Computed values

| Compound | Symmetry | Case | Functional | Result |
|---|---|---|---|---|
| CaMg2PAs | P3m1, trigonal | - | PET-MAD-S 1.6 (machine-learned potential) | lowest optical-branch frequency at the BZ center (negative for an imaginary mode) 139.7 1/cm |
| TlCdRhCl6 | P312, trigonal | (10-10) plane strained biaxially by -1% | r²SCAN | lowest optical-branch frequency at the BZ center (negative for an imaginary mode) 31.29 1/cm |
| In3BN2P2 | P3m1, trigonal | - | r²SCAN | lowest optical-branch frequency at the BZ center (negative for an imaginary mode) 38.82 1/cm |
| ordered Cd0.4Zn0.6O | Cm, monoclinic | - | r²SCAN | lowest optical-branch frequency at the BZ center (negative for an imaginary mode) 55.12 1/cm |
| VW2N3 | Cm, monoclinic | - | GGA-PBEsol | lowest optical-branch frequency at the BZ center (negative for an imaginary mode) 154.7 1/cm; electron-phonon coupling constant λ 0.661; mean free path le of conduction electrons at 300 K 4.703 nm |
| Zr4NiSn | I422, tetragonal | - | GGA-PBEsol | lowest optical-branch frequency at the BZ center (negative for an imaginary mode) 21.06 1/cm; ab-plane electron-phonon resistivity at 300 K 220.8 μΩ-cm; phonon-limited electrical resistivity ρc at 300 K 78.71 μΩ-cm; electron-phonon coupling constant λ 0.907; mean free path le of conduction electrons at 300 K 1.586 nm |
| VCu3 | Fm-3m, cubic | - | HSE | lowest optical-branch frequency at the BZ center (negative for an imaginary mode) 176.5 1/cm |
| ordered Pt4PdZn0.5Hg0.5 | I4/mmm, tetragonal | lattice fixed to that of Pt8Ni2ZnHg | MACE-MPA-0 (machine-learned potential) | lowest optical-branch frequency at the BZ center (negative for an imaginary mode) 55.19 1/cm |
| PtNi3Se6 | R3, rhombohedral | - | r²SCAN | lowest optical-branch frequency at the BZ center (negative for an imaginary mode) 105.1 1/cm |
| Li2HgBr2I2 | P1, triclinic | - | PET-OMat-S (machine-learned potential) | lowest optical-branch frequency at the BZ center (negative for an imaginary mode) 34.67 1/cm |
| BaMg2SbBi | P3m1, trigonal | - | PET-OMAD-S (machine-learned potential) | lowest optical-branch frequency at the BZ center (negative for an imaginary mode) 59.09 1/cm; directionally averaged lattice thermal conductivity κL at 300 K 3.181 W/mK; in-plane (⊥ c) lattice thermal conductivity at 300 K 3.306 W/mK; lattice thermal conductivity κL along c at 300 K 2.932 W/mK; directionally averaged lattice thermal conductivity at 300 K without isotope scattering 3.211 W/mK |
| CdHgZnSe3 | P3m1, trigonal | - | r²SCAN | lowest optical-branch frequency at the BZ center (negative for an imaginary mode) 22.19 1/cm; directionally averaged lattice thermal conductivity κL at 300 K 1.350 W/mK; in-plane (⊥ c) lattice thermal conductivity at 300 K 1.501 W/mK; lattice thermal conductivity κL along c at 300 K 1.046 W/mK; directionally averaged lattice thermal conductivity at 300 K without isotope scattering 1.361 W/mK |
| CsKPdC2 | P3m1, trigonal | - | r²SCAN | lowest optical-branch frequency at the BZ center (negative for an imaginary mode) 35.49 1/cm |
| HfVW | P4/nmm | - | GGA-PBEsol | lowest optical-branch frequency at the BZ center (negative for an imaginary mode) 46.28 1/cm; ab-plane electron-phonon resistivity at 300 K 32.75 μΩ-cm; phonon-limited electrical resistivity ρc at 300 K 65.50 μΩ-cm; electron-phonon coupling constant λ 0.969; mean free path le of conduction electrons at 300 K 2.342 nm |
| ordered Mg0.25Zn0.75S | R3m, rhombohedral | lattice fixed to that of MgZn3Se4 | GGA-PBEsol | lowest optical-branch frequency at the BZ center (negative for an imaginary mode) 53.89 1/cm |
| Ti5Ir | Cmmm, orthorhombic | - | MACE-MPA-0 (machine-learned potential) | lowest optical-branch frequency at the BZ center (negative for an imaginary mode) 97.66 1/cm |